Calculations on an interstitial zinc atom in θ-Al2O3 (in the lowest-energy configuration along its migration path) with HSE06 (remark: not checked against measurements) yield a relaxation volume in charge state +2 with the Fermi level at the valence band maximum of 14.2 Å3 and a relaxation volume for q = +2, EF at the CBM of 28.8 Å3.
With r²SCAN, we obtain for an interstitial bromine atom in Ti2N in P42/mnm, #136 (energetically preferred site, Br with 8 Ti and 4 N neighbors) (remark: rough, from a coarse k-mesh) a V_rel of 15.1 Å3.